Simulation summary

MgO (magnesia) (No. 225), Gd atom occupying a Mg lattice site (GdMg), net charge +1 e by PBEsol → separation between the gadolinium atom and each of its 6 nearest oxygen atoms 2.20 Å, radial force constant k_r between Gd and each of its 6 nearest O neighbours 7.0 eV/Å²
alpha-aluminium oxide, Gd atom occupying an Al lattice site (GdAl), charge-neutral by HSE06 → separation between the gadolinium atom and each of its 3 nearest oxygen atoms 2.06 Å, radial force constant k_r between Gd and each of its 3 nearest O neighbours 16.6 eV/Å², Gd–O distance (4th to 6th nearest O atoms) 2.33 Å, bond-stretching force constant k between Gd and its 4th through 6th closest O atoms 3.2 eV/Å²